Calculated properties

formula, symmetry, system, theory, result
cubic Ru9Zn7Sb8, "Fm-3m, No. 225", "In_Zn center (8-fold site), 1 of 7 replaced", DFT-PBEsol, substitutional energy 0.99 eV
FrLiAg2S2, C2/m, -, hybrid DFT (HSE06), cell volume per atom 34.0 A^3/atom
hexagonal HfZr2, "P6/mmm, No. 191", -, rMS-RPBEl, DOS within ~0.2 eV of EF 0.756 states/eV per atom; mean Fermi velocity ⟨vF⟩ 3.672 10⁵ m/s
triclinic RuAs3, "P-1, No. 2", "(001)-oriented surface, slab thickness = 11.6 Å", DFT-PBEsol, surface energy σ 1.32 J m-2